First-principles data

## Si0.5Ge0.5(100)-(2×1), with one F on each dimer atom, etch step F(g) → F (on the site's own Si), with the surface's Ge-Si (the named bond) parted (the first reaction of F• near the Si-Ge dimer bond of (*Ge)2(*GeF)SiF), at a site where one Si atom starts bonded to F at 1.59, Ge at 2.38, Ge at 2.39, Ge at 2.46 Å, 1.22 nm² cell
r2SCAN+rVV10 results
remark: its electronic state is in doubt; one random arrangement of the alloy; the etchant has already bound at the start; the saddle may be that of another motion
ZPE correction to E_a, referenced to the start of the path: -0.03 eV
zero-point contribution to the energy of the transition state above the separated reactants: 0.02 eV

## N on O's site in amorphous InGaZnO4 of low density (4.75 g/cm³), at an O site originally bonded to Ga at 1.86 Å, Zn at 1.96 Å, Zn at 2.00 Å, Zn at 2.07 Å
HSE06 (relaxed in HSE06) results
remark: a learned potential made the glass; not checked against measurements, and a related check on crystals missed; the RPA puts such levels lower in energy; one site in one model
E_c − ε(-1/+1): 1.30 eV

## diamond cubic Si (space group Fd-3m), F on Si's site, neutral, 1 unpaired electron, F relaxed off the site, like an interstitial beside a vacancy, 1e20 defects/cm³
PBEsol (partly with r2SCAN force constants) + T-matrix and Boltzmann transport results
remark: the same calculation in r2SCAN missed its lab check; leaves out scattering by the defect's spin or reorientation; rough, as its spin state depends on the k-points; rough, as an atom is too loosely held to be harmonic
mean defect-induced phonon scattering rate at 1 THz: 2.2 ns⁻¹
mean defect-induced phonon scattering rate at 1.5 THz: 78 ns⁻¹
mean defect-induced phonon scattering rate at 2 THz: 270 ns⁻¹
mean defect-induced phonon scattering rate at 3 THz: 160 ns⁻¹
mean defect-induced phonon scattering rate at 4 THz: 140 ns⁻¹
mean defect-induced phonon scattering rate at 6 THz: 160 ns⁻¹

## a-Si2N2O with NH2, OH and NH surface densities of 1.7, 3.4 and 3.4 nm⁻², tricarbonyl(trimethylenemethane)ruthenium adsorbed on a full inhibitor layer of (dimethylamino)trimethylsilane (bound by SiMe3(NMe2) + H* → SiC3H9* + C2H7N; 2.5 per nm²), at a gas pressure of 10 Pa, in a 1.18 nm² simulation cell
transition-state theory on optB88-vdW//r2SCAN+rVV10 results
remark: not checked against measurements; one patch of a glass that a learned potential made; the slab has a lower form; with estimated vibrations
common logarithm of the fraction of sites occupied by the intact molecule at equilibrium at 250 °C, disregarding reactions: -8.7